ωB97X-D3(BJ) predicts that the product complex of the gas-phase ligand exchange MoO2(acac)2 + SiH(CH3)3 → MoH(O)2(acac) + Si(CH3)3(OC(CH3)(CHC(CH3)(O))) (singlet; acac: acetylacetonate) has a Si-O distance (bond that the reaction forms) of 1.70 Å and a Si-O Mayer bond order (bond that the reaction forms) of 0.92.
r²SCAN gives an O atom (bonded to 1 In and 3 Zn; 3.36 Å from the defect) at interstitial H (charge +1; as a hydroxyl; nearest metals Zn at 2.4 Å, Zn at 2.5 Å, Zn at 2.5 Å, Zn at 2.6 Å and In at 2.7 Å) in amorphous ternary oxide containing indium and zinc in a mole ratio of 1 to 5 (remark: such values missed their lab check; a learned potential made the glass) a quadrupole coupling C_Q of ¹⁷O of 2.23 MHz and a field-gradient asymmetry η of 0.82.
RPBE//r2SCAN+rVV10 gives the reaction GaCl3(g) → GaCl2* + Cl* (dissociative adsorption; GaCl2 goes to the P atom and Cl to the In atom) at two bonded surface atoms (bare In and bare P) on clean InP(111)A-(2×2) surface (lateral cell area of 1.80 nm²) (remark: not checked against measurements; other bonds change too) a reaction energy (from the separated reactants to the product) of -1.82 eV.
r2SCAN+rVV10 gives the etch step (*Si)2(*SiH)Si• + CH3F(g) → (*Si)2(*SiH)SiF + CH3(g) (the dangling bond taking F from CH3F) on Si(100)-(2×1), with one H on each dimer atom (1.18 nm² cell) (remark: its k-points omit Γ, so the gap may be too wide) a highest occupied level of the slab (before the step, relative to vacuum) of -5.10 eV, a lowest unoccupied level of the slab (before the step, relative to vacuum) of -3.97 eV and a highest occupied level of the slab (after the step, with any gaseous product gone, relative to vacuum) of -5.44 eV.